Calculated properties

4H-SiC, Re substituting for Si (ReSi), polytype 4H, Si h-site, defect charge +1, spin 2S = 2 by PBEsol (remark: from a small supercell, whose images affect the defect strongly) -> distance between Re and its 4 nearest C neighbours 1.98 Å, Re–C stretching force constant for the 4 nearest C neighbors 15.6 eV/Å²